Simulation summary

LiBaSr3B3N6 (R-3m, no. 166) by HSE → unit cell dimension a 10.47 Å, lattice constant c 6.761 Å, calculated density 4.060 g/cm3, mean NN distance 1.813 Å
Sr2Mg2SiGe (Ima2) by r2SCAN+SOC → density of states within about 0.4 eV of the Fermi energy 0.081 states/eV per atom
Mn3FeCo2Ni6 (Pmm2, no. 25), +2% biaxial strain in the (001) plane, other dimensions held by r²SCAN (remark: doubtful: it relaxed to a cell whose proportions differ from the given one's by over 8%) → magnetic moment 1.8 Bohr magnetons per atom
Ti7Ru (I4/mmm, no. 139) by r²SCAN → ΔEf -0.1 eV per atom